Computed values

HSE06 on r2SCAN geometries gives an O atom (bonded to 1 In, 1 Ga and 2 Zn; 2.68 Å from the defect) at an O vacancy holding one H (charge -1; as H on metal; the missing O was bonded to 1 In and 2 Zn; nearest metals Zn at 1.9 Å, In at 2.2 Å, Zn at 2.4 Å, Ga at 3.0 Å and Zn at 3.5 Å) in amorphous InGaZnO4 (remark: such values missed their lab check; a learned potential made the glass; metals trap two of the electrons, and in HSE06 such forms are almost never as stable as charge +1) a ¹⁷O quadrupolar coupling constant C_Q of -3.12 MHz.